DFT results

## pristine α-Al2O3(0001), surface Al atom (bonded to 5 O; 1.5 Å below the adsorbate-free surface's top heavy atom) beside intact adsorbed MoF6, adsorbed at a surface density of 0.73 × 10¹⁴ per cm²
PBEsol ΔSCF on r2SCAN+rVV10 geometries results
remark: its lab check passed, but had no case like this; partly dissociated, with a bond stretched by over 18%; its calibration, in a metal, may not carry over; at best metastable, as a reacted form is lower; a bond of the surface opens
Al 2p3/2 BE (vs. E_vac of the adsorbate-free surface, one-point calibration to experiment): 78.71 eV